Calculated properties

[rVV10] SnC (P63mc), neutral C interstitial, 36-atom cell (remark: doubtful: the moment doesn't fit the electron count, so bands are partly filled on this k-mesh): calculated largest gap near EF = 0.489 eV, calculated HOMO-LUMO energy gap ΔEHL = 0.000 eV